First-principles data

## Hf1 Si6 Ti5 in No. 47, P = 5 GPa
PBEsol results
density of states N(E) averaged over approximately E$_F$ ± 0.4 eV: 0.557 states/eV per atom

## Ge1 O7 Sc2 Sn1 in No. 8
PBEsol results
ΔH$_f$: -2.5 eV atom⁻¹

## 21R-SiC in No. 160, under biaxial strain of -1.6% in the (0001) plane
GFN1-xTB (tight binding) results
conduction-band effective mass: 0.57 m₀
experiment: unstrained SiC (phase not stated): electron mass = 0.6 m_e

## Mo1 S2, freestanding sheet, +1.2% in-plane biaxial strain
PBE results
lowest optical phonon frequency at Γ (imaginary shown as negative): 272.6 cm^-1

## SrFe2TiO6 in R32
AM05 results
remark: not the ground state
average volume per atom: 10 A^3/atom

## Bi1 Na3 O4 in No. 65, -2.4% (001) biaxial strain, out-of-plane dimension fixed
PBEsol results
lowest optical phonon frequency at Γ (imaginary shown as negative): 83.38 cm^-1

## Al1 As2 Bi2 Ga1 In2 in No. 25
PBEsol+D3(BJ) results
remark: doubtful: it includes the strain energy of another functional's geometry
ΔH$_f$: 0.0 eV atom⁻¹

## Mg3ZnS4 in Pm-3m
PBEsol results
Voigt–Reuss–Hill shear modulus: 54.09 GPa
polycrystalline Young's modulus (Hill): 133.4 GPa
elastic modulus C$_{11}$: 155.8 GPa
elastic modulus C$_{12}$: 46.86 GPa
elastic modulus C$_{44}$: 53.85 GPa
Poisson's ratio ν$_H$ in the Hill approximation: 0.233

## ordered In$_{0.75}$Ga$_{0.25}$P in No. 38, under biaxial strain of -1.5% in the (001) plane
PBEsol results
lattice parameter along the a axis: 4.017 angstrom
unit-cell parameter b: 8.039 angstrom
c lattice constant: 11.73 angstrom
volumetric mass density: 4.718 g/cm³
nearest-neighbor distance averaged over all atoms: 2.441 angstrom
d$_{min}$(Ga–first shell): 2.378 angstrom

## Ga4 Mn1 in No. 229, +2.4% (001) biaxial strain, out-of-plane dimension fixed
PBEsol results
remark: doubtful
density of states N(E) averaged over approximately E$_F$ ± 0.4 eV: 0.370 states/eV per atom
E$_{strained}$ − E$_{unstrained}$: 13.82 meV/atom

## Cu1 Ti1 in No. 38, uniaxially strained by -1% along [100]
LDA results
density of states N(E) averaged over approximately E$_F$ ± 0.2 eV: 0.955 states/eV per atom
E$_{strained}$ − E$_{unstrained}$: 0.581 meV/atom
uniaxial stress (tension positive): -1.297 GPa

## Pb2SSe, sheet, +2% biaxial strain in its plane
HSE06@PBE results
VBM depth below vacuum: 4.8 eV

## defect chalcopyrite HgGa2Te4 in I-4
LDA results
average volume per atom: 31 A^3/atom

## Cd3 Hg2 S2 Te3 in No. 8, under biaxial strain of +3% in the (001) plane
Stillinger-Weber (force field) results
average volume per atom: 31 A^3/atom

## ordered In$_{0.5}$Ga$_{0.5}$As in No. 8
LDA results
ΔH$_f$: -0.2 eV atom⁻¹

## O6 Ru1 Sr2 Ti1 in No. 123, under biaxial strain of +3.6% in the (100) plane
PET-OMat-S (machine-learned potential) results
E$_{strained}$ − E$_{unstrained}$: 27.94 meV/atom
mean in-plane stress σ$_∥$ (positive = tensile): 9.419 GPa

## Mo3Fe3AlGe in Pm
PBEsol results
remark: doubtful: it includes the strain energy of another functional's geometry
ΔH$_f$: 0.0 eV atom⁻¹

## As1 Cl2 Cs1 Sr2 in No. 187
PW91 results
lowest optical phonon frequency at Γ (imaginary shown as negative): 28.12 cm^-1

## Al1 As1 Ga1 P1 in No. 160
PBEsol results
conduction-band effective mass: 0.12 m₀

## Ag2 Pd1 Sn1 in No. 59, constrained to the Ag$_2$NiSn lattice
PBEsol results
theoretical E$_{gap}$: 0.0 eV

## Ag2 Ge1 Mg1 S4 in No. 40
MACE-MPA-0+D3(BJ) (machine-learned potential) results
ΔH$_f$: -0.6 eV atom⁻¹

## Ge2 N2 O1 in No. 36, under biaxial strain of -1.2% in the (100) plane
PBEsol results
E$_{strained}$ − E$_{unstrained}$: 2.632 meV/atom
mean in-plane stress σ$_∥$ (positive = tensile): -2.125 GPa
reciprocal of the direction-averaged inverse hole effective mass: 1.792 m₀

## In2GaAl2Sb5 in R3m, -0.5% uniaxial strain along [1-100]
PET-MAD-S 1.6 (machine-learned potential) results
average volume per atom: 31 A^3/atom

## Ru3Pd2Ge2Si3 in Cmmm, at 3 GPa
WC results
remark: doubtful
density of states N(E) averaged over approximately E$_F$ ± 0.2 eV: 0.313 states/eV per atom